First-principles data

Formula  System  Method  Remark  Bader charge of the Al atom [e]  Total Bader charge of the ligands [e]  Outward displacement of the Al atom [Å]  Length of the Al atom's shortest bond to the surface [Å]  Number of the Al atom's remaining bonds to the surface
clean (0001) facet of α-Al₂O₃  top Al atom (originally bonded to 3 O) carrying 3 dmae (the surface has 3 H on its O atoms; dmae = 2-dimethylaminoethoxide), 1.37 nm² slab cell  r2SCAN+rVV10  a state may be metastable; crowded by its periodic images  2.61  -2.60  1.18  1.86  3
amorphous AlF3  top Al atom (originally bonded to 5 F) carrying 3 Br (the surface has 3 F fewer), 1.39 nm² cell  r2SCAN+rVV10  a state may be metastable; one site of one small amorphous model  2.50  -2.30  0.52  1.84  2